Formula & Symmetry & Case & Theory & Remark & Result \\
\hline
Cd$_{2}$MnO$_{3}$ & P6$_{3}$mc & - & SOGGA & not the ground state & net magnetic moment 0.80 μB per atom \\
Fe$_{4}$PdPt$_{3}$ & I4/mmm & - & PBEsol & - & formation energy -0.17 eV per atom \\
SeZr$_{2}$ & P6$_{3}$/mmc & (11$\bar{2}$0) plane strained biaxially by +1.5%, remaining dimensions unchanged & LDA & - & density of states within about 0.2 eV of the Fermi level 0.548 states/eV per atom; energy relative to the unstrained cell 8.550 meV/atom; mean in-plane stress, positive in tension 4.267 GPa \\
Li$_{2}$P$_{2}$Zr & P$\bar{3}$m1 & - & HSE06 & without LO-TO splitting & highest zone-center phonon frequency 431 cm⁻¹ \\